Calculated properties

At the ωB97M-V/SMD//B3LYP-D4 with no outer waters level, aqueous [PdCl(OH)(H2O)2] (square planar, singlet) shows a Pd–Cl Wiberg bond index of 0.51, a WBI(Pd–OH) of 0.56 and a Pd–OH2 Wiberg bond index of 0.22.